Calculated properties

We ran r²SCAN+rVV10 on the etch step CH3F(g) → CH3 (on 1 O) + F (on 2 Sr), with the surface's Ti-O parted (CH3F breaking its C-F bond) on clean SrO-terminated (001) surface of tetragonal SrTiO3 (1.21 nm² surface cell) and found that its Bader charge on the reacting Sr atom in the transition state is 1.63 e, its Bader charge on the reacting O atom in the transition state is -1.23 e, its Bader charge on the reacting C atom in the transition state is 0.25 e and its Bader charge on the reacting F atom in the transition state is -0.69 e.